| Formula | Symmetry | System | Functional | Remark | Result |
|---|---|---|---|---|---|
| (-111) facet of monoclinic HfO2 hydroxylated to 2.3 terminal and 2.3 bridging OH sites per nm² | - | band of the Hf-O stretch of O bonded to two Hf and Ru (mixed with the skeletal bend at Hf bonded to six O; one mode per cell) at the reacting site after the step O-H* + Ru(EtCp)(dmpd) → O-Ru(EtCp)* + Hdmpd (dmpd = 2,4-dimethylpentadienyl), cell covering 1.3 square nanometres | r2SCAN+rVV10 | such values missed their lab check in r2SCAN+rVV10; the product may have lower forms; less sure, as it couples to atoms that were held | ω_harm 655 1/cm |
| polar orthorhombic (Pca21) ZrO2 | - | clamped to the polar phase's (011) plane at 0% biaxial strain, in its own lowest orientation | DFT (LDA) | not checked against measurements | energy relative to the polar orthorhombic Pca2_1 film 0.0 meV per formula unit |
| intragranular diffusion of Sn in bulk Rh | - | - | DFT-PBEsol | the same calculation in r2SCAN missed its lab check | relative stability of substitutional Sn (energy above the lowest-energy Sn state there) 0.00 eV; relative stability of the Sn_Rh–V_Rh pair (energy above the most stable Sn state there) 1.69 eV |
| reaction Ti(CH3)Cp2* → TiCp2* + CH3* on Si/Ti-terminated C54-TiSi2(131) (axes a < b < c) | - | - | r2SCAN+rVV10//rev-vdW-DF2 | this method puts whole depositions too far uphill; an adsorbate's ring lies on the surface, and has nearly left its metal | reaction energy for separately adsorbed reactants and products -0.73 eV |
| amorphous In2O3 (a-In2O3) | - | O atom (neighbours In at 2.09 Å (which has 6 O), In at 2.12 Å (6 O), In at 2.19 Å (5 O); 3.82 Å from the defect) at interstitial H (charge -1; as H on metal; nearest metals In at 1.9 Å, In at 2.1 Å, In at 2.9 Å, In at 3.3 Å and In at 3.4 Å) | HSE06 ΔSCF on r2SCAN geometries | not checked against measurements; a learned potential made the glass; usually not the lowest form at this charge; without the cell's charged background, about 0.2 eV higher per unit of positive charge | E_B(O 1s) − ⟨E_B(O 1s, defect-free film)⟩ -0.71 eV |
| amorphous In-Ga oxide (In:Ga = 3:1) | - | O atom (bonded to 3 In and 1 Ga; 3.71 Å from the defect) at interstitial H (charge +1; as a hydroxyl; nearest metals In at 2.6 Å, Ga at 2.6 Å, Ga at 2.7 Å, In at 2.9 Å and In at 2.9 Å) | DFT (r2SCAN) | not checked against measurements; a learned potential made the glass; without the cell's charged background, about 0.2 eV higher per unit of positive charge; with the core hole its sign may differ | O 1s XPS binding energy shift (initial-state approximation) referenced to the mean of all O sites in the defect-free film 0.25 eV; defect-induced initial-state shift in the O 1s binding energy of the same atom 0.04 eV |
| germanium (100) surface, initially bare with p(2×2) buckled dimers, with 9.4 × 10¹⁴ S atoms/cm² adsorbed | - | reaction H2S(g) → S(surface) + H2(g), simulation cell with a 1.28 nm² cross-section parallel to the surface | RPBE//r2SCAN+rVV10 | r2SCAN+rVV10 missed its lab check on metals; a rebuilt layer, which a real surface needn't reach | average ΔE of reaction over the coverage range from zero to the present coverage -0.42 eV |
| W(110)-(2×1) with 0.5 ML of O in threefold hollow sites | - | surface W atom (bonded to 2 O and 10 W, and to Cl of the adsorbate; 1.1 Å below the adsorbate-free surface's top heavy atom) beside the adsorbed product of the step MoO2Cl2 → MoO2Cl* + Cl*, coverage 0.88 × 10¹⁴ cm⁻² | PBEsol ΔSCF on r2SCAN+rVV10 geometries | its lab check passed, but had no case like this; the product may have lower forms | binding energy of the W 4f7/2 photoemission line (zero at the Fermi level, calibrated using one measured line) 31.82 eV; W 4f7/2 relative binding energy (substrate line set to zero) 0.43 eV |
| ZrO2:Ti (Pca2₁, Ti on 12.5% of cation sites) | - | ε = +2% (biaxial), (111) film, Zr28Ti4O64 SQS supercell, uniform P reversal along the tetragonal-mediated path | r2SCAN+rVV10 | the polar phase is strongly distorted | mean anion–cation relative displacement 0.435 Å; anion effective charge Z_eff averaged over its displacement -1.94 e |
| hexagonal La2O3 | P-3m1 | Hf–N complex (HfLa–NO), net charge -2, at the O lattice position having 4 La atoms 2.37 to 2.45 Å away | DFT (r2SCAN) | such values missed their lab check | O 1s E_B(defective) − E_B(pristine) in the initial-state picture for an atom 2.3 Å from the defect centre 0.14 eV; mean initial-state O 1s binding energy shift of 2 atoms at 2.6 Å from the defect centre, relative to the pristine crystal 0.07 eV; O 1s E_B(defective) − E_B(pristine) in the initial-state picture for an atom 3.0 Å from the defect centre -0.02 eV; mean initial-state O 1s binding energy shift of 2 atoms at 3.1 Å from the defect centre, relative to the pristine crystal -0.42 eV; mean initial-state O 1s binding energy shift of 2 atoms at 3.9 Å from the defect centre, relative to the pristine crystal -0.21 eV; O 1s E_B(defective) − E_B(pristine) in the initial-state picture for an atom 4.2 Å from the defect centre -0.14 eV |
| amorphous Zr2Al2O7 | - | reaction Zr-O + H2 → Zr-H + H-O of one molecule with one Zr-O bond, at one 2.17 Å bond picked as typical, with the attacked Zr bonded to 7 O, and the leaving O to 1 Al and 2 Zr at angles of 97° and 107° to the bond | PBE0-D3(BJ) on r2SCAN+rVV10 geometries | the same calculation in r2SCAN+rVV10 missed its lab check on reaction energies; a learned potential made the glass; other bonds change too; the search is unsure in glasses with a metal; the attacked bond doesn't fully break | energy of the product minus that of the free molecule plus the empty glass 1.65 eV |
| α-Al2O3 | - | Hf–Mg complex (HfAl–MgAl), lowest formation energy configuration for each q | hybrid DFT (HSE06) | the supercell may bias an open shell's anisotropy; not checked against measurements | (+1/0) charge transition level above the VBM at -1.5% hydrostatic volume change 0.355 eV; (+1/0) charge transition level above the VBM at +1.5% hydrostatic volume change 0.406 eV; ε(+1/0) − E_VBM at -2% biaxial (001) strain 0.238 eV; ε(+1/0) − E_VBM at +2% biaxial (001) strain 0.325 eV; CTL (+1/0) from the valence band edge at -1% strain, [100] uniaxial loading, most favourable orientation 0.356 eV; CTL (+1/0) from the valence band edge at +1% strain, [100] uniaxial loading, most favourable orientation 0.377 eV |